* BaRuSbO₆ in No. 149, Hᵢ× defect, 27-atom simulation cell, with respect to the elemental phases: HSE06 (remark: doubtful: it includes the strain energy of another functional's geometry) formation energy E_f -0.81 eV
* FeCo₃Ni₃ in No. 176: PBEsol+DMFT largest paramagnetic-state d-shell local moment at long times 2.373 μB, largest instantaneous d-shell magnetic moment 2.665 μB
* wurtzite cadmium monosulfide, W_Cd defect, sublattice concentration 1/18: PBEsol (remark: doubtful: the moment doesn't fit the electron count, so bands are partly filled on this k-mesh) total magnetization of the cell 0.505 μB, largest on-site spin moment 0.232 μB
* HfMoFe₄ in No. 216, Sc_Hf defect, sublattice concentration 1/4: HSE06 (remark: doubtful: it includes the strain energy of another functional's geometry) substitution energy E_sub 0.17 eV